With one-shot HSE06 on r²SCAN+rVV10 orbitals and geometries, we obtain for a free-standing (011) slab of antipolar orthorhombic (Pbca) HfO₂ with 8 cation layers (indexed in a 10.0 × 5.2 × 5.0 Å basis, double-sided H₂O adsorption, 3 per side per 72 Å² cell) (remark: this method missed its lab check; sensitive to the arrangement of H; the k-mesh can miss a band edge) an IP (bulk VBM, average of both sides) of 7.64 eV.

Calculations on the 2-cation-layer brookite TiO₂(001) slab in vacuum (9.2 x 5.4 x 5.1 Å reference cell for hkl, uncovered surfaces) with one-shot HSE06 on r²SCAN+rVV10 orbitals and geometries (remark: not checked against measurements; the film left that phase as it relaxed, and what it became depends on the search; the k-mesh can miss a band edge) yield an ionization energy averaged over both surfaces of 9.42 eV.

Calculations on a free-standing (010) film of 6 cation layers cut from polar orthorhombic (Pca21) Hf0.5Zr0.5O2 (polar axis c, Hf and Zr in alternate planes, with 1 × (O replaced by NH) on each face per 27 Å² cell) with HSE06 on r²SCAN+rVV10 geometries (remark: this method missed its lab check; sensitive to the arrangement of H; the k-mesh can miss a band edge) yield an ionization energy from the bulk VBM at the surface with the higher vacuum level of 7.63 eV and a bulk-referenced ionization potential on the side with the lower vacuum level of 7.60 eV.

Calculations on a freestanding ZrO₂ membrane with (100) faces and 6 cation layers, derived from the monoclinic P21/c polymorph (with 1 NH in place of 1 O per face in a 28 Å² surface unit cell) with r²SCAN+rVV10 (remark: not checked against measurements; sensitive to the arrangement of H; the k-mesh can miss a band edge) yield an ionization energy averaged over both surfaces of 6.20 eV, an electron affinity averaged over both surfaces of 2.10 eV and a calculated electronic band gap (counting any surface states) of 4.1 eV.

Calculations on a free-standing rock-salt (Fm-3m) MgO(110) slab with 9 cation layers (unpassivated) with HSE06 on r²SCAN+rVV10 geometries (remark: this method missed its lab check; the k-mesh can miss a band edge) yield an IP (bulk VBM, average of both sides) of 6.36 eV.

Calculations on a free-standing (110) film of 7 cation layers cut from rock salt (Fm-3m) AlN (bare) with r²SCAN+rVV10 (remark: not checked against measurements; the k-mesh can miss a band edge) yield an ionization energy averaged over both surfaces of 4.74 eV, an electron affinity averaged over both surfaces of 3.24 eV and a calculated electronic band gap (counting any surface states) of 1.5 eV.

With one-shot HSE06 on r²SCAN+rVV10 orbitals and geometries, we obtain for a free-standing (01-11) film of 2 cation layers cut from hexagonal (P-3m1) La2O3 (3.9 x 3.9 x 6.1 Å reference cell for hkl, uncovered surfaces) (remark: this method missed its lab check; the k-mesh can miss a band edge) an IP (bulk VBM, average of both sides) of 5.93 eV.

Calculations on a free-standing (001) film of 6 cation layers cut from polar orthorhombic (Pca21) Hf0.5Zr0.5O2 (polar axis c, Hf and Zr in alternate planes, 1×2 cell, with 2 × (OH⁻ added on the positive face and H⁺ added on the negative face), doped with 2 La for Hf and 1 O vacancy per 53 Å² cell, dopants in the outermost cation layer at the polarization's positive face) with r²SCAN+rVV10 (remark: not checked against measurements; includes a lasting rearrangement of the host; sensitive to the arrangement of H; the k-mesh can miss a band edge) yield an ionisation energy of the positively polarised face of 6.05 eV, an ionization energy of the negative polar surface of 5.43 eV, a P+ surface electron affinity of 2.30 eV, an electron affinity of the negative polar surface of 1.68 eV and a calculated electronic band gap (counting any surface states) of 3.8 eV.

With one-shot HSE06 on r²SCAN+rVV10 orbitals and geometries, we obtain for a freestanding corundum-type Al₂O₃ (α phase, R-3c) nanosheet with (01-12) faces and a thickness of 14 cation layers (4.8 x 4.8 x 13.0 Å reference cell for hkl, uncovered surfaces) (remark: not checked against measurements; the k-mesh can miss a band edge) an ionization energy averaged over both surfaces of 7.47 eV, an electron affinity averaged over both surfaces of 1.60 eV and a calculated electronic band gap (counting any surface states) of 5.9 eV.

Calculations on an unsupported 5-cation-layer slab model of the (111) surface of cubic fluorite CeO₂ (Fm-3m) (H₂O adsorbed on both faces, 3 per 51 Å² on each) with one-shot HSE06 on r²SCAN+rVV10 orbitals and geometries (remark: not checked against measurements; sensitive to the arrangement of H; the k-mesh can miss a band edge) yield an ionisation energy I measured to the upper of the slab's two vacuum levels of 7.09 eV and an IE (lower-E_vac face) of 6.67 eV.

With r²SCAN+rVV10, we obtain for a freestanding HfO₂ membrane with (001) faces and 6 cation layers, derived from the monoclinic P21/c polymorph (2×1 cell, bare, doped with 1 La for Hf and 1 interstitial H per 53 Å² cell, dopants in the second cation layer) (remark: not checked against measurements; includes a lasting rearrangement of the host; includes a move of the H to the surface; the k-mesh can miss a band edge) an ionisation energy at the face closer to the dopants of 7.19 eV, an energy from the valence band maximum to the vacuum level at the far face of 7.41 eV, an electron affinity (E_vac − EC), near-dopant face of 3.01 eV, a χ (surface far from the dopants) of 3.23 eV and a calculated electronic band gap (counting any surface states) of 4.2 eV.

Calculations on an isolated SnO₂(110) slab of 4 cation planes built from the α-PbO₂-like Pbcn phase (4.7 x 5.7 x 5.2 Å reference cell for hkl, uncovered surfaces) with r²SCAN+rVV10 (remark: not checked against measurements; the k-mesh can miss a band edge) yield an ionization energy averaged over both surfaces of 7.44 eV, an electron affinity averaged over both surfaces of 5.72 eV and a calculated electronic band gap (counting any surface states) of 1.7 eV.

With r²SCAN+rVV10, we obtain for a freestanding HfO₂ membrane with (-111) faces and 6 cation layers, derived from the monoclinic P21/c polymorph (clean surfaces, 2 Dy substituting for Hf and 1 O vacancy per 44 Å² cell, dopants in the central layers) (remark: not checked against measurements; the k-mesh can miss a band edge; 4f levels left out) an ionisation energy I measured to the upper of the slab's two vacuum levels of 6.86 eV, an IE (lower-E_vac face) of 6.34 eV, an electron affinity (EA) at the higher-vacuum-level face of 3.38 eV, an electron affinity Eea of the termination with the lower vacuum energy of 2.86 eV and a calculated electronic band gap (counting any surface states) of 3.5 eV.